- monoclinic tungstia [P2_1/c]: PBE shortest distance from O to its first shell of neighbours 1.786 Å, longest distance from O to its first shell of neighbours 1.924 Å
- Mg7ZnO8 [P2/m]: PBE shortest distance from O to its first shell of neighbours 2.109 Å, longest distance from O to its first shell of neighbours 2.161 Å
- ordered W0.5Mo0.5O3 [P4mm], +1.5% biaxial (001) strain at constant perpendicular cell length: PBE (remark: doubtful) shortest distance from O to its first shell of neighbours 1.716 Å
- SnGe2O6 [C2], biaxial ε_∥ = +1%, (010) plane: PBEsol (remark: doubtful) shortest distance from O to its first shell of neighbours 1.762 Å
- ZnTiWO6 [Cm]: LDA shortest distance from O to its first shell of neighbours 1.749 Å, longest distance from O to its first shell of neighbours 2.147 Å
- ordered Hf0.25Zr0.5Ti0.25O2 [Cm]: PBE shortest distance from O to its first shell of neighbours 1.922 Å, longest distance from O to its first shell of neighbours 2.247 Å
- CsLuC2O6 [C2/c]: r²SCAN shortest distance from O to its first shell of neighbours 1.286 Å, longest distance from O to its first shell of neighbours 1.290 Å
- As4SeO [Pc]: rev-vdW-DF2 shortest distance from O to its first shell of neighbours 1.726 Å, longest distance from O to its first shell of neighbours 1.726 Å
- Nb3WO8 [C2/m]: PBEsol shortest distance from O to its first shell of neighbours 1.964 Å, longest distance from O to its first shell of neighbours 2.076 Å
- tetragonal caesium superoxide [I4/mmm], pressure: 2 GPa: r²SCAN (remark: doubtful: two programs disagree under PBEsol) shortest distance from O to its first shell of neighbours 1.339 Å, longest distance from O to its first shell of neighbours 1.339 Å
- HfTiO4 [P21/c]: PBEsol shortest distance from O to its first shell of neighbours 1.935 Å, longest distance from O to its first shell of neighbours 2.093 Å
- MgSnSi2O7 [C2]: PBE shortest distance from O to its first shell of neighbours 1.621 Å, longest distance from O to its first shell of neighbours 1.655 Å
- monoclinic InGaO3 [C2/m]: PBE shortest distance from O to its first shell of neighbours 1.850 Å, longest distance from O to its first shell of neighbours 1.898 Å
- Si2CO6 [C2]: LDA shortest distance from O to its first shell of neighbours 1.377 Å, longest distance from O to its first shell of neighbours 1.609 Å
- ordered InAl0.5Ga0.5O3 [Cm]: PBEsol shortest distance from O to its first shell of neighbours 1.766 Å, longest distance from O to its first shell of neighbours 1.870 Å